Computed values

| formula | case | functional | remark | result |
|---|---|---|---|---|
| one Ta-for-Si substitution 4.4 Å deep in tetragonal WSi2(112) with Si termination | - | rev-vdW-DF2 | - | Δz of Ta from the topmost clean-surface atoms (positive outward) -3.88 Å; off-site displacement of Ta 0.54 Å; r(Ta–nearest W) 2.54 Å; r(Ta–nearest Si) 2.65 Å; net Bader charge of Ta 0.85 e; maximum relaxation distance of any host atom 0.49 Å |
| single Ta_Si defect 3.1 Å beneath the Si-terminated (111) surface of C54-TiSi2 | indices refer to a cell with a < b < c | rev-vdW-DF2 | the clean surface is partly reconstructed | Δz of Ta from the topmost clean-surface atoms (positive outward) -2.99 Å; off-site displacement of Ta 0.19 Å; r(Ta–nearest Si) 2.66 Å; r(Ta–nearest Ti) 2.68 Å; net Bader charge of Ta 0.38 e; maximum relaxation distance of any host atom 0.27 Å |